Hf5In2 (space group C2/m), (100) surface, 12.6 Å film
functional: HSE06
theoretical band-gap energy: 0.00 eV

PdNi(11-20) surface (space group No. 156), 4.0-Å-thick slab
functional: PBEsol
theoretical band-gap energy: 0.00 eV

Ti5CN4 (space group I4/mmm), (110) surface, 8.4 Å film
functional: r2SCAN
theoretical band-gap energy: 0.00 eV

Sb4Te3 (space group R-3m), (11-20) surface, 6.5 Å film
functional: HSE06
theoretical band-gap energy: 0.00 eV

MgZrAl(10-10) surface (space group No. 189), 20.4-Å-thick slab
functional: HSE06
theoretical band-gap energy: 0.00 eV

Co2NiAg (space group No. 99)
functional: PBEsol
theoretical band-gap energy: 0.00 eV

SrAcO2I (space group I4mm)
functional: DD-r²SCANH
theoretical band-gap energy: 5.28 eV

Co3RhTe4Br4 (space group R3m)
functional: HISS
theoretical band-gap energy: 1.74 eV

Pd2NiSi4 (space group C2/m)
functional: HSE12s
theoretical band-gap energy: 0.00 eV

PtPd5(11-20) surface (space group No. 187), 6.8-Å-thick slab
functional: PBEsol
theoretical band-gap energy: 0.00 eV

Sr2MgPt2Sn3(0 1 0) surface (space group No. 8), 4.4-Å-thick slab
functional: HSE06
theoretical band-gap energy: 0.00 eV

FePt4Ni3 (space group No. 139)
functional: HSEsol
theoretical band-gap energy: 0.00 eV

K3InF4 (space group No. 160)
functional: PBEsol
theoretical band-gap energy: 2.80 eV

CdZnSeTe(0 1 0) surface (space group No. 9), 8.6-Å-thick slab
functional: HISS
theoretical band-gap energy: 2.75 eV

Ba4Ru4AsP3 (space group No. 107)
functional: BEEF-vdW
theoretical band-gap energy: 0.00 eV

MgCdZnS3(10-10) surface (space group No. 186), 10.3-Å-thick slab
functional: HSE06
theoretical band-gap energy: 1.00 eV

Ir5Rh4(0 0 1) surface (space group No. 139), 7.6-Å-thick slab
functional: HSEsol
theoretical band-gap energy: 0.00 eV

Fe3Al2Si (space group P63/mmc), (10-10) surface, 8.3 Å film
functional: r2SCAN
theoretical band-gap energy: 0.00 eV

Ca2LaZn2Ga2 (space group No. 166)
functional: r²SCAN+D3(BJ)
theoretical band-gap energy: 0.00 eV

Mg5STe3Se (space group No. 8)
functional: HSE06
theoretical band-gap energy: 2.75 eV

ScZrRuIn(1 1 0) surface (space group No. 99), 4.5-Å-thick slab
functional: HISS
theoretical band-gap energy: 0.00 eV

Na2LiCoH6, (110) film, about 7 Å thick
functional: HSE06
theoretical band-gap energy: 3.91 eV

RbSrCl3 (space group Pnma), (001) surface, 7.6 Å film
functional: HSE06
theoretical band-gap energy: 5.81 eV

Ga3AlBAs5 (space group Cm), (010) surface, 7.7 Å film
functional: PBEsol+D3(BJ)
theoretical band-gap energy: 0.85 eV